r2SCAN gives an O atom (bonded to 4 In; 3.42 Å from the defect) at an O vacancy (charge 0; the missing O was bonded to 3 In; nearest metals In at 1.9 Å, In at 2.5 Å, In at 2.5 Å, In at 3.1 Å and In at 3.3 Å) in a-InZnO (In:Zn = 5:1) (remark: not checked against measurements; a learned potential made the glass; it may ionize in a larger cell; with the core hole its sign may differ) an initial-state O 1s binding-energy shift (relative to its element's mean in the defect-free film) of 0.33 eV and an initial-state O 1s binding-energy shift (relative to the same atom without the defect) of -0.06 eV. HSE06-D3(BJ)//r2SCAN+rVV10 gives the reaction Cl* + H* → HCl(g) (recombinative desorption) at an adatom and the nearest rest atom (Ge-Cl and Ge-H) on otherwise adsorbate-free Si(111)-2×2 with adatoms (slab model with a 1.54 nm² lateral cell) (remark: r2SCAN+rVV10 missed its lab check on barriers; its electronic state is in doubt) an activation barrier of 1.84 eV and a reverse barrier (from the adsorbed products) of 0.22 eV.